Calculated properties

1. GeS2 (I-42d): HSE calculated direct gap Eg^dir 3.88 eV, calculated E_gap with SO coupling 3.77 eV, density ρ 3.07 g cm⁻³, formation energy ΔEcp relative to the most competing phases 29 meV/atom [expt.: GeS2 (amorphous): optical gap 3.07 eV (298 K, Tauc gap); GeS2 (orthorhombic, Fdd2): density 3.01 g/cm³]
2. Ac2InGe2 (P4/mbm), (210) surface: GGA-PBEsol work function 3.57 eV
3. Ta3V5N10 (Cmcm), (201) surface: r²SCAN surface energy σ 2.05 J m-2
4. HgCd2Te3 (Cmc2_1): HSE calculated direct gap Eg^dir 1.06 eV
5. Zn3AsI3 (Pmm2): r²SCAN+rVV10 incompressibility 30 GPa
6. HgS (Pnma), (120) surface: r²SCAN+D4 surface energy σ 0.33 J m-2
7. Y2Mn3Fe (R-3m): r²SCAN magnetic moment 0.00 Bohr magnetons per atom
8. Ti2NbAlC2 (P63/mmc): r²SCAN with the coupling to phonons Sommerfeld constant γ from r2SCAN 7.50 mJ/(mol K²)
9. Zr3GaB (Pm-3m): r²SCAN atomic volume 19.3 Å³ per atom
10. CaZr(AsO4)2 (I-4m2): an optimally tuned hybrid (PBE-based) short-range HFX fraction αSR (tuned) 28.8 %, spatial spread of the Wannier orbital on which the hybrid functional is tuned 1.98 Å²
11. L12 Ni3Ge: r²SCAN incompressibility 215 GPa
12. Cs3NdSb2O6 (P-3m1): r²SCAN density ρ 5.27 g cm⁻³, formation energy ΔEcp relative to the most competing phases -36 meV/atom
13. MgTi(BO3)2 (R-3), (01-12) surface: r²SCAN+U ionisation energy 7.89 eV
14. NaSiB6 (Cmce): r²SCAN formation enthalpy -0.10 eV atom⁻¹
15. TiVMnFe5 (P4/mmm): r²SCAN maximum local moment m_max 2.92 Bohr magnetons, net magnetization 1.27 T, modulus of the electron spin polarization P(EF) 47 %
16. AlB2-type LuB2: G0W0@r²SCAN excited-electron lifetime at 2 eV from one-shot GW 5.5 fs, electron IMFP at 2 eV (G0W0) 5.5 nm, electron IMFP at 5 eV (G0W0) 2.6 nm, hot-hole lifetime at 2 eV (G0W0) 7.2 fs, hole λ_inel (2 eV, G₀W₀) 3.3 nm